When HfAu₄Zn₅ (space group P4/mmm) is calculated with r2SCAN meta-GGA, the interband part of Im ε(ω) at a photon energy of 0.5 eV is 92, the interband part of Im ε(ω) at a photon energy of 0.75 eV is 73, the interband part of Im ε(ω) at a photon energy of 1 eV is 45, the interband part of Im ε(ω) at a photon energy of 1.25 eV is 28, the interband part of Im ε(ω) at a photon energy of 1.5 eV is 17 and the interband part of Im ε(ω) at a photon energy of 2 eV is 14.

We ran r2SCAN meta-GGA on La2Ru2CP2 (space group C2/m) and found that its plasma frequency is 3.13 eV, its rms Fermi velocity ⟨v_F²⟩^(1/2) is 3.67 ×10⁵ m/s, its interconnect figure of merit ρλ is 19.6 ×10⁻¹⁶ Ω m², its smallest intraband plasma frequency is 2.41 eV, its largest principal plasma frequency is 3.60 eV and its resistivity–mean free path product along the best axis is 15.1 ×10⁻¹⁶ Ω m².